Simulation summary

Formula & Space group & System & Functional & Remark & Energy relative to the Fmm2 order with 57% unlike pairs [meV/atom] \\
\hline
orthorhombic intermetallic Ir$_3$Rh$_3$Pt$_2$Al$_8$ & Fmm2 & Fmm2 configuration, 43% heteroatomic pairs & LDA+SOC & doubtful: it includes the strain energy of another functional's geometry & -1.619 \\